formula; space group; system; functional; remark; formation energy [eV]
AuBeSb; Cmc2₁; point defect Be_Au⁰, 24-atom supercell, referenced to the pure elements; MACE-MPA-0 (machine-learned potential); -; 0.94
Bi₅SbSeTe₈; P1; point defect Te_Bi⁰ (site 4 of 5), 30-atom supercell, referenced to the pure elements; PBE+D3(BJ); -; 1.02
ZrSSe; P3m1; neutral S-on-Se antisite (site 1 of 3), 36-atom cell, from the pure elements; r2SCAN+D3(BJ); -; -0.48
Ge₃C; P3m1; point defect V_Ge⁰ (site 2 of 6), 32-atom supercell, Ge-rich conditions; DFT (PBEsol); doubtful; -0.74